At the r2SCAN+rVV10 level, Sm4O4Se3 in Amm2 shows an elastic shear modulus of 34 GPa and a modulus of elasticity in tension of 90 GPa. At the phonons alone in r2SCAN, at 300 K level, Sn2CaSr2N2 in P2_1/m, #11 shows an electronic mean free path ℓ at room temperature calculated with r²SCAN of 12.5 nm. At the Boltzmann equation in r2SCAN level, ZrBa4O6 in R-3c, #167 shows an off-diagonal share of the lattice thermal conductivity at room temperature from r2SCAN Boltzmann transport of 19.03 %, a r2SCAN anisotropy ratio (max/min) of the lattice thermal conductivity κL at room temperature of 1.53, a lattice thermal conductivity along the least conductive direction at room temperature (r2SCAN) of 1.76 W/m·K, a mode-averaged phonon linewidth normalized by frequency at room temperature with the r2SCAN meta-GGA of 3.3 % and an orientation-averaged phonon thermal conductivity at room temperature from r²SCAN Boltzmann transport calculations of 2.07 W/m·K. At the r2SCAN+U level, brannerite-type CuV2O6 in C2/m shows a magnetic moment per atom of 0.0 Bohr magnetons per atom. At the DD-r2SCANH with spin-orbit coupling level, ZrSi2O6 in C2/c shows a calculated bandgap of 8.8 eV. According to r2SCAN, from the optical spectrum, Pd3Li4 in R-3m, #166 has a Drude plasma frequency of 3.95 eV. According to Boltzmann equation in r2SCAN, calcite-type vanadium(III) borate (remark: without scattering by spins) has a r2SCAN anisotropy ratio (max/min) of the lattice thermal conductivity κL at room temperature of 1.03, a lattice thermal conductivity along the least conductive direction at room temperature (r2SCAN) of 30.21 W/m·K and an orientation-averaged phonon thermal conductivity at room temperature from r²SCAN Boltzmann transport calculations of 30.88 W/m·K. According to r2SCANh, Ca(N3)2 (calcium diazide) in Fddd, #70 has a static relative permittivity of 7. According to r2SCAN meta-GGA, Cd2PtCa in Pnma, #62 has a net transport spin polarization along the majority-spin direction of 0.00 %, a minimum directional plasma frequency of 3.57 eV, a largest principal value of the plasma frequency tensor of 4.39 eV, a resistivity × mean free path (ρλ) of 18.4 10⁻¹⁶ Ω m², a resistivity times electron mean free path along the axis where the product is smallest of 15.0 10⁻¹⁶ Ω m² and a ρ × λ (worst-case axis) of 20.8 10⁻¹⁶ Ω m². At the r2SCAN meta-GGA level, HfCuRbSe3 in Cmcm, #63 (temperature: 300) shows a lattice contribution to the c-axis thermal conductivity at room temperature from Boltzmann transport theory at the r2SCAN level of 1.84 W/m·K. At the G0W0@r2SCAN (with r2SCAN's spin-orbit coupling added) level, ordered Ga0.75Al0.25Sb in P-43m, #215 shows a calculated lowest direct energy gap at the G0W0 level including spin–orbit interaction of 0.91 eV and a smallest vertical gap minus band gap by single-shot GW including spin-orbit effects of 0.00 eV. According to Boltzmann equation in PET-OMat, on a structure that the potential relaxed and DFT didn't, VOF2 in Cc (temperature: 300) (remark: without scattering by spins) has a Tr(κL)/3 at room temperature (BTE, ML interatomic potential) of 7.81 W/m·K, a κph at room temperature along the most thermally conductive direction, from the BTE using a machine learning potential (MLP) of 8.43 W/m·K, a lowest directional lattice thermal conductivity at room temperature from the Boltzmann transport equation with a machine-learning interatomic potential of 7.51 W/m·K, a lattice thermal conductivity anisotropy ratio κ_max/κ_min at room temperature (BTE, machine-learned potential) of 1.12, a mean phonon thermal conductivity κph at room temperature for isotopically pure material (Boltzmann transport, machine-learned force field) of 7.82 W/m·K and a κL along a at room temperature (MLIP, BTE) of 7.51 W/m·K. According to r2SCAN meta-GGA, the (131) surface of Zn5Ni5Sr2 in Cmmm, #65 (nonmagnetic calculation) has a surface energy σ of 1.2 J/m2. At the HSE06, on the structure from r2SCAN+U, of the electrons alone, at long wavelengths level, Li2FeInO4 in I-4m2 shows a birefringence magnitude of 0.081 and an index of refraction of 2.094. At the r2SCAN meta-GGA level, Mn6TmGe6 in P6/mmm, #191 shows a density ρ of 8.28 g/cm^3, a formation energy ΔEcp relative to the most competing phases of 11 meV per atom and a density of states at the Fermi energy of 0.24 per eV per atom. According to HSE06 hybrid DFT, wadeite-type TiRb2Si3O9 has a calculated direct band gap of 5.12 eV, a calculated band gap with SOC of 5.12 eV, a density ρ of 3.57 g/cm^3 and a formation energy ΔEcp relative to the most competing phases of -27 meV per atom.